DFT results

r2SCAN meta-GGA predicts that Eu2Au4ZnGaIn2 in C222 has a longitudinal speed of sound in a polycrystal of 2.911 km/s, a transverse speed of sound in a polycrystal of 1.057 km/s and an elastic Debye temperature of 126.5 K. HSE06 hybrid DFT predicts that beryllium zinc sulfide (Be2Zn3S5) in R3m has a theoretical band gap of 3.90 eV.